Computed values

- reaction Al(hfac)Cl2* → AlCl2* + hfac* on Al/Cu-terminated η2-CuAl(001) (axes b < c < a), hfac: hexafluoroacetylacetonate: harmonic transition-state theory on optB88-vdW//rev-vdW-DF2 (remark: the same calculation in rev-vdW-DF2 missed its lab check on barriers) log₁₀ of the forward rate constant k_f (s⁻¹) at 200 °C -1.9, log₁₀ of the forward rate constant k_f (s⁻¹) at 300 °C 0.8, log₁₀ of the forward rate constant k_f (s⁻¹) at 400 °C 2.8, log10 of the backward rate constant in site⁻¹ s⁻¹ at 300 °C and unit coverages 6.8, log10 of the reactive sticking coefficient at 300 °C 0.0
- Co(CH2CHCH2)(CO)3* dissociation to Co(CH2CHCH2)(CO)2* and CO* on the Si-terminated CoSi2(111) surface at a precoverage of 8.1 H nm⁻², 1.49 nm² cell: harmonic transition-state theory on RPBE//rev-vdW-DF2 (remark: the layer has a lower arrangement that the search missed; may be too fast, as any rise to the separated fragments isn't counted; the reactant is unbound in this method, so this means little) log₁₀ of the forward rate constant k_f (s⁻¹) at 200 °C 10.5, log₁₀ of the forward rate constant k_f (s⁻¹) at 300 °C 10.9, log₁₀ of the forward rate constant k_f (s⁻¹) at 400 °C 11.2
- N2O* → NO* + N* on Ru(0001) at a DMPD precoverage of 1.3 nm⁻², 1.59 nm² cell, dmpd: 2,4-dimethylpentadienyl: harmonic transition-state theory on RPBE//rev-vdW-DF2 log₁₀ of the forward rate constant k_f (s⁻¹) at 200 °C 11.6, log₁₀ of the forward rate constant k_f (s⁻¹) at 300 °C 11.8, log₁₀ of the forward rate constant k_f (s⁻¹) at 400 °C 12.0, log10 of the backward rate constant in site⁻¹ s⁻¹ at 300 °C and unit coverages -7.3, log₁₀ of the reaction probability per gas-surface collision at 300 °C, without blocking by the layer -1.3
- CHC(O)CO(ads) → CHCO(ads) + CO(ads) on Ir(100): harmonic transition-state theory on optB88-vdW//rev-vdW-DF2 (remark: the same calculation in rev-vdW-DF2 missed its lab check on barriers) log₁₀ of the forward rate constant k_f (s⁻¹) at 200 °C 12.3, log₁₀ of the forward rate constant k_f (s⁻¹) at 300 °C 12.4, log₁₀ of the forward rate constant k_f (s⁻¹) at 400 °C 12.5, log10 of the backward rate constant in site⁻¹ s⁻¹ at 300 °C and unit coverages -1.9
- reaction Al(CH3CH(CH2)CH3)I* → Al(CH3CH(CH2)CH3)* + I* on Al/Cu-terminated θ-CuAl2(101): harmonic transition-state theory on optB88-vdW//rev-vdW-DF2 (remark: the same calculation in rev-vdW-DF2 missed its lab check on barriers) log₁₀ of the forward rate constant k_f (s⁻¹) at 200 °C 9.1, log₁₀ of the forward rate constant k_f (s⁻¹) at 300 °C 9.7, log₁₀ of the forward rate constant k_f (s⁻¹) at 400 °C 10.1, log10 of the backward rate constant in site⁻¹ s⁻¹ at 300 °C and unit coverages 9.8
- reaction Zr(N(CH3)2)(Cp)* → Zr(N(CH3)2)* + (Cp)* on Al-terminated D023-ZrAl3(110): harmonic transition-state theory on RPBE//rev-vdW-DF2 log₁₀ of the forward rate constant k_f (s⁻¹) at 200 °C -4.2, log₁₀ of the forward rate constant k_f (s⁻¹) at 300 °C -0.9, log₁₀ of the forward rate constant k_f (s⁻¹) at 400 °C 1.4, log10 of the backward rate constant in site⁻¹ s⁻¹ at 300 °C and unit coverages 7.4
- the reaction HCOOH* → HCO* + OH* on Mo(110) precovered with 5.3 I per nm², 1.12 nm² cell: harmonic transition-state theory on r2SCAN+rVV10//rev-vdW-DF2 (remark: the same calculation in rev-vdW-DF2 missed its lab check on clean surfaces' barriers; the layer rearranges into a higher form than its reference, and a lower one may exist) log₁₀ of the forward rate constant k_f (s⁻¹) at 200 °C 10.3, log₁₀ of the forward rate constant k_f (s⁻¹) at 300 °C 10.8, log₁₀ of the forward rate constant k_f (s⁻¹) at 400 °C 11.2, log10 of the backward rate constant in site⁻¹ s⁻¹ at 300 °C and unit coverages -1.7
- reaction Ni(CH2CHCH2)(Cp)* → Ni(CH2CHCH)(Cp)* + H* on Ni-terminated δ-Ni2Si(100) (axes b < a < c) precovered with 1.9 CH2CHCH2 per nm², 1.05 nm² cell: harmonic transition-state theory on optB88-vdW//rev-vdW-DF2 (remark: the same calculation in rev-vdW-DF2 missed its lab check on clean surfaces' barriers; the layer rearranges into a higher form than its reference, and a lower one may exist; an adsorbate's ring lies on the surface, and has nearly left its metal; may be too fast, as any rise to the separated fragments isn't counted) log₁₀ of the forward rate constant k_f (s⁻¹) at 200 °C 6.3, log₁₀ of the forward rate constant k_f (s⁻¹) at 300 °C 7.5, log₁₀ of the forward rate constant k_f (s⁻¹) at 400 °C 8.3
- breakup of surface-bound SiFCH3 into surface-bound SiCH3 and F fragments on (021)-oriented, Si-terminated C49 TiSi2 (crystal axes chosen so that a < c < b): harmonic transition-state theory on rev-vdW-DF2 (remark: this method missed its lab check on barriers) log₁₀ of the forward rate constant k_f (s⁻¹) at 200 °C 6.6, log₁₀ of the forward rate constant k_f (s⁻¹) at 300 °C 7.6, log₁₀ of the forward rate constant k_f (s⁻¹) at 400 °C 8.4, log10 of the backward rate constant in site⁻¹ s⁻¹ at 300 °C and unit coverages 5.7
- cyclo[C(CH3)(NCH3)N(CH3)SiH2](ads) → cyclo[C(CH3)(NCH3)N(CH3)SiH](ads) + H(ads) on Ni/Si-terminated NiSi(010), axes ordered b < a < c: harmonic transition-state theory on r2SCAN+rVV10//rev-vdW-DF2 (remark: the same calculation in rev-vdW-DF2 missed its lab check on barriers; a bond is so stretched that an adsorbate may be little more than its pieces; no saddle, as the path falls straight to the products) log₁₀ of the forward rate constant k_f (s⁻¹) at 200 °C 13.0, log₁₀ of the forward rate constant k_f (s⁻¹) at 300 °C 13.1, log₁₀ of the forward rate constant k_f (s⁻¹) at 400 °C 13.1
- CH2CC* → CH2* + C2* on Al-terminated Ni2Al3(10-11): harmonic transition-state theory on optB88-vdW//rev-vdW-DF2 (remark: the same calculation in rev-vdW-DF2 missed its lab check on barriers) log₁₀ of the forward rate constant k_f (s⁻¹) at 200 °C 0.8, log₁₀ of the forward rate constant k_f (s⁻¹) at 300 °C 3.0, log₁₀ of the forward rate constant k_f (s⁻¹) at 400 °C 4.5, log10 of the backward rate constant in site⁻¹ s⁻¹ at 300 °C and unit coverages 3.1
- reaction Hf(NH2)Cp2* + H* → Hf(NH2)(Cp)* + CpH* on Hf/N-terminated HfN(100): harmonic transition-state theory on optB88-vdW//rev-vdW-DF2 (remark: the same calculation in rev-vdW-DF2 missed its lab check on barriers; the saddle is only one stage's, and another may be higher; a lower path, on which other bonds change too, may exist; the barrier may be far too high, as the path may not begin at the reactant's lowest pose; DFT didn't follow the whole path) log10 of the forward rate coefficient in s⁻¹ per surface site at 200 °C, for unit coverages of the reactants -12.1, log10 of the forward rate coefficient in s⁻¹ per surface site at 300 °C, for unit coverages of the reactants -7.8, log10 of the forward rate coefficient in s⁻¹ per surface site at 400 °C, for unit coverages of the reactants -4.8, log10 of the backward rate constant in site⁻¹ s⁻¹ at 300 °C and unit coverages -4.6